DFT (PBEsol) gives tin replacing arsenic in löllingite (FeAs₂) (1/16 substitution) a computed electronic gap between occupied and empty levels of 0.000 eV.